Simulation summary

beta-MgCl2, Se_{Cl} defect, +1% (0001) epitaxial strain, dopant fraction 1/36 / MACE-MPA-0+D3(BJ) (machine-learned potential) / substitution energy: 2.85 eV
Ag6InSn (Pmm2), Hg substituting for In, 1 in 4 / AM05 (remark: doubtful: it includes the strain energy of another functional's geometry) / substitution energy: -0.11 eV
WGeSi (I4mm), As_{Si} defect, sublattice concentration 1/9 / PET-OMat-S (machine-learned potential) / substitution energy: 0.90 eV
CdI2-type HfS2, I_{S} defect, +1.6% (0001) epitaxial strain, dopant fraction 1/18 / PET-MAD-S 1.6+D3(BJ) (machine-learned potential) / substitution energy: 0.63 eV
Ti2ZrHfO8 (Pmm2), N_{O} defect (site 4 of 8), sublattice concentration 1/16 / r2SCAN (remark: doubtful: it includes the strain energy of another functional's geometry) / substitution energy: 5.69 eV
CaF2 (Fm-3m), S_{F} defect, sublattice concentration 1/32 / SevenNet-0 (machine-learned potential) / substitution energy: 5.83 eV
ZrHfS4 (P2/m), Sb_{Hf} defect, sublattice concentration 1/4 / PBE+D3(BJ) / substitution energy: 4.69 eV
PtTiSe2Te2 (P-3m1), Rh_{Pt} defect, sublattice concentration 1/4 / r²SCAN+D3(BJ) / substitution energy: -0.13 eV
LiRbS (P4/nmm), Sb_{S} defect, sublattice concentration 1/8 / LDA (remark: doubtful: it includes the strain energy of another functional's geometry) / substitution energy: 3.69 eV
m-ZrO2, Nb_{Zr} defect, sublattice concentration 1/8 / PBEsol / substitution energy: 3.19 eV
TiFe (Pm-3m), Pt substituting for Fe, 1 in 16 / SevenNet-0 (machine-learned potential) / substitution energy: -0.73 eV
BiSbSeTe2 (R3m), Ge_{Sb} defect, sublattice concentration 1/7 / PBE (remark: doubtful: it includes the strain energy of another functional's geometry) / substitution energy: 0.48 eV
GeSi11 (P3m1), As_{Si} defect (site 3 of 11), sublattice concentration 1/33 / LDA / substitution energy: 0.42 eV
SnSi7 (P-43m), Ga_{Sn} defect, sublattice concentration 1/4 / PBE / substitution energy: -0.12 eV
Hg2Mg2SeS3 (Fmm2), Br_{S} defect (site 1 of 2), sublattice concentration 1/12 / PET-MAD-S 1.6 (machine-learned potential) / substitution energy: -0.19 eV
Zn4Si3GeN8 (P1), C substituting for N (site 6 of 8), 1 in 16 / r2SCAN / substitution energy: 3.73 eV
InScSi2O7 (C2), Sn_{In} defect, sublattice concentration 1/4 / r2SCAN / substitution energy: 1.84 eV
ZnCdO2 (P3m1), Bi_{Cd} defect, sublattice concentration 1/9 / PET-OMat-S (machine-learned potential) / substitution energy: 0.36 eV
AlMn2B2 MAB phase (Cmmm), Fe_{Mn} defect, sublattice concentration 1/10 / PBEsol / substitution energy: 0.23 eV
AlInCdO4 (Imma), Ga_{Cd} defect, sublattice concentration 1/4 / PBEsol / substitution energy: -0.29 eV
Hf2SeTe3 (P3m1), Bi_{Te} defect (site 3 of 3), sublattice concentration 1/12 / PET-MAD-S 1.6 (machine-learned potential) (remark: doubtful: it includes the strain energy of another functional's geometry) / substitution energy: 1.45 eV
Zr3HfC4 (Pm-3m), vanadium substitutional on Zr, sublattice concentration 1/12 / PBE (remark: doubtful: it includes the strain energy of another functional's geometry) / substitution energy: 1.82 eV
pyrite-type PtSb2 (Pa-3), Ga_{Pt} defect, sublattice concentration 1/8 / PET-MAD-S 1.6 (machine-learned potential) / substitution energy: 1.97 eV
Sb2As2Se3Te3 (Cm), Bi_{Se} defect (site 1 of 3), sublattice concentration 1/9 / MACE-MPA-0+D3(BJ) (machine-learned potential) / substitution energy: 1.11 eV
rock-salt SnSb (Fm-3m), Bi substituting for Sn, 1 in 16 / r2SCAN (remark: doubtful) / substitution energy: 0.03 eV
KRb2Au3Sb2 (R-3m), Ba substituting for K, 1 in 4 / r2SCAN (remark: doubtful) / substitution energy: -0.15 eV
sulvanite NbCu3Se4 (P-43m), Hf_{Nb} defect, sublattice concentration 1/4 / r2SCAN / substitution energy: -0.15 eV
Ti2ZrN3 (I4/mmm), Mo_{Zr} defect, sublattice concentration 1/5 / PET-MAD-S 1.6 (machine-learned potential) / substitution energy: 2.96 eV
ZnBeS2 (P3m1), Cl_{S} defect (next to 3 Be and 1 Zn), -3% (0001) epitaxial strain, dopant fraction 1/18 / PBEsol (remark: doubtful: it includes the strain energy of another functional's geometry) / substitution energy: 2.36 eV
β-PdBi2, Sn_{Bi} defect, -1.2% (001) epitaxial strain, dopant fraction 1/18 / r²SCAN+D3(BJ)-ATM / substitution energy: -0.16 eV
Hg3STe2 (P3m1), vanadium substitutional on Hg (next to 4 Te), sublattice concentration 1/12 / r2SCAN / substitution energy: -0.18 eV
MoTaSSe3 (P3m1), P_{Se} defect (site 2 of 3), sublattice concentration 1/12 / PBE+D3(BJ) / substitution energy: 1.18 eV